[DFT (PBEsol)] IrCrBi2O6 (space group P4mm), on the lattice of Bi2CrCoO6 (remark: doubtful): electronic density of states near the Fermi level (within about 0.2 eV) = 0.125 states/eV per atom, spin polarization near the Fermi level = 59.07 %
[DFT (r2SCAN)] PdCdO2 (space group P4/mmm): atomic volume = 12.4 Å³/atom
[PET-OMAD-S (machine-learned potential)] AlScYN3 (space group C2/m): formation enthalpy = -1.56 eV per atom
[DFT (LDA)] InBNP (space group P-6m2): theoretical band gap E_g = 0.43 eV